First-principles data

rev-vdW-DF2 run on the reaction AlH(N(CH3)2)* → AlH* + N(CH3)2* on Al/Cu-terminated η2-CuAl(001) (axes b < c < a) (remark: this method missed its lab check) finished: energy barrier for the surface reaction from the adsorbed initial state = 1.00 eV
binary-encounter-Bethe (BEB) theory on G0W0 levels//ωB97X-D3(BJ) run on gaseous Mn(CO)3, name: tricarbonylmanganese (remark: not checked against measurements) finished: peak electron-impact total ionization cross section (TICS) = 13.9 Å², electron energy at the peak of the ionisation cross section = 94 eV
RPBE on rescaled r²SCAN geometries run on Pd₂Al₃ (P3̄m1), isolated [21̄1̄0] nanowire with a diameter of 0.58 nm, made, wire stoichiometry Al₄Pd₃, 7 atoms in the 1D unit cell, temperature 300 K, axial current flow (remark: not checked against measurements) finished: ballistic conductance G_b = 4.47 G₀, G_ballistic/A = 1.28 ×10¹⁵ S/m², ballistic conductance per unit area relative to bulk = 2.34, conductivity ratio σ/σ_bulk assuming equal, constant relaxation times = 1.86
ωB97M-V/SMD//B3LYP-D4 run on TS for cleavage of the Ti-O bond of the TiO₂ cluster model Ti(OH)₃-OTi(OH)₃ by acid hydrolysis with aqueous H₃O⁺, 4 further explicit waters, etchant at 1 mol/L, hydrolysis; at this point: Ti-O breaks finished: Ti(central)–O(leaving) Wiberg index = 0.04, intrinsic atomic orbital (IAO) charge on the Ti center = 1.41 e, IAO charge on the leaving O = -0.75 e